First-principles data

crystal, system, theory, remark, result
cyclo[CH2CH2CH2CHCHCH](ads) on Ir(100), -, RPBE//rev-vdW-DF2, the same calculation in rev-vdW-DF2 missed its lab check, "formation energy (reference species: CH4(g), H2(g)) 5.81 eV"
self-adatom on Rh(211) precovered with 15.0 O atoms nm⁻², surface cell area 1.07 nm², rev-vdW-DF2, "this method missed its lab check on clean surfaces; the surface itself rearranges; the layer rearranges into a higher form than its reference, and a lower one may exist; the search may have missed a lower arrangement of the layer", formation energy relative to Rh(s) 0.27 eV; shift in adsorption energy vs. the clean surface (positive if weaker) -0.14 eV